Calculated properties

We ran ωB97M-V/SMD//B3LYP-D4 with no outer waters on aqueous [OsO4(OH)2]²⁻ (distorted octahedral, singlet) and found that its minimum Os=O Wiberg bond order is 1.18, its largest Wiberg bond order between Os and an oxo ligand is 1.29 and its Os–hydroxido Wiberg BO is 0.37.